Simulation summary

crystal; symmetry; system; theory; remark; result; measured
Ca1 Ni1 Si2; R3m, rhombohedral; -; PBEsol; -; volume 17.4 Å³ per atom; -
Al3 As2 In4 P5; R3m, rhombohedral; -; CAM-B3LYP; -; volume 24.1 Å³ per atom; -
Be3 Se1 Te4 Zn2; R3m, rhombohedral; -; PBEsol; -; mean electron effective mass 0.18 electron masses; -
ZnPbSn2P3Sb; P1; +1% biaxial strain in the (100) plane, other dimensions held; PET-OMAD-S (machine-learned potential); -; "energy relative to the unstrained cell 1.620 meV/atom; mean in-plane stress, positive in tension 0.942 GPa"; -
Mo5 Ta1; Cmmm, orthorhombic; (001) in-plane biaxial strain of +2%, no out-of-plane cell relaxation; PBEsol; -; "density of states within about 0.2 eV of the Fermi level 0.520 states/eV per atom; energy relative to the unstrained cell 22.90 meV/atom; mean in-plane stress, positive in tension 11.07 GPa"; -
B4 Nb3 W1; Cm, monoclinic; -; r2SCAN+SOC; -; volume 11.1 Å³ per atom; -
chalcopyrite copper indium diselenide; I-42d, tetragonal; -; PBEsol; -; "lowest optical phonon at the zone centre (negative if imaginary) 56.34 cm⁻¹; mean lattice thermal conductivity at 300 K 7.816 W/(m K); lattice thermal conductivity across the c axis at 300 K 7.750 W/(m K); lattice thermal conductivity along the c axis at 300 K 7.950 W/(m K); mean lattice thermal conductivity at 300 K with a single isotope of each element 7.880 W/(m K)"; thermal conductivity 0.086 W/(cm K) (chalcopyrite), thermal conductivity 3.7 W/(m K) (chalcopyrite, 300 K), thermal conductivity 0.086 W/(cm K), or 8.6 W/(m K) (273 K)
Rb4OBrI; I4mm; -; r2SCAN+D3(BJ)-ATM; doubtful; hole mass (harmonic mean over directions) 1.310 m_e; -